Simulation summary

[harmonic transition-state theory on optB88-vdW//rev-vdW-DF2] reaction Ru(C6H6)(chd)* → Ru(cyclo[CCHCHCHCHCH])(chd)* + H* on Ru(0001) precovered with 3.8 CO per nm², 1.59 nm² cell, chd: 1,3-cyclohexadiene (remark: the same calculation in rev-vdW-DF2 missed its lab check on clean surfaces' barriers): lg(k_fwd/s⁻¹) at 200 °C = 4.8, lg(k_fwd/s⁻¹) at 300 °C = 6.4, lg(k_fwd/s⁻¹) at 400 °C = 7.4, log10 kb (s⁻¹ per site, unit coverages) at 300 °C = -13.8
[harmonic transition-state theory on rev-vdW-DF2] the reaction CCCCO* → CCC* + CO* on Mo(110) (remark: this method missed its lab check on barriers): lg(k_fwd/s⁻¹) at 200 °C = 7.0, lg(k_fwd/s⁻¹) at 300 °C = 8.1, lg(k_fwd/s⁻¹) at 400 °C = 8.9, log10 kb (s⁻¹ per site, unit coverages) at 300 °C = 3.6
[harmonic transition-state theory on RPBE//rev-vdW-DF2] elementary step CH3CH(CH3)OH* → CH3C(CH3)OH* + H* on F-covered Ir(111) with 11.6 preadsorbed F atoms per nm², cell cross-section 1.03 nm^2 (remark: the barrier may be too low, as DFT didn't follow the whole path; may be too fast, as any rise to the separated fragments isn't counted): lg(k_fwd/s⁻¹) at 200 °C = 7.6, lg(k_fwd/s⁻¹) at 300 °C = 8.6, lg(k_fwd/s⁻¹) at 400 °C = 9.3
[harmonic transition-state theory on RPBE//rev-vdW-DF2] cyclo[CH(O)CHCH2CH2CHCH]* → chd* + O* on Rh(211), chd: 1,3-cyclohexadiene: lg(k_fwd/s⁻¹) at 200 °C = 7.3, lg(k_fwd/s⁻¹) at 300 °C = 8.3, lg(k_fwd/s⁻¹) at 400 °C = 9.0, log10 kb (s⁻¹ per site, unit coverages) at 300 °C = -6.8